DFT results

C-decorated 52.2° Σ75 (3 4̄ 0)/(2 1̄1 10) asymmetric GB of CsCl-structured NiAl, lowest-lying configuration found, 4.88 solute atoms nm⁻² by RPBE (remark: not checked against measurements; the solute changed the boundary's structure; a lower structure may exist) → mean segregation energy per solute atom (segregated state minus most stable site in bulk NiAl) -1.69 eV